PBEsol run on ZnTe (P6422), +2.4% biaxial strain in the (11-20) plane finished: lowest zone-center optical phonon frequency (negative if imaginary) = 48.39 cm⁻¹
r2SCAN run on Cu2GeTe3 (Imm2), -1% biaxial strain in the (010) plane (remark: without LO-TO splitting) finished: highest-frequency Γ mode without LO–TO splitting = 221 cm⁻¹